Formula; Symmetry; Functional; Result
Ir9RuCr2; P4/mmm, tetragonal; r2SCAN + SOC; "magnetocrystalline anisotropy constant 0.37 MJ/m³; magneto-crystalline anisotropy energy E_MCA 0.19 meV per magnetic atom"
LaCoTeO6; P312; r2SCAN+U; polaron mass for holes 18 m₀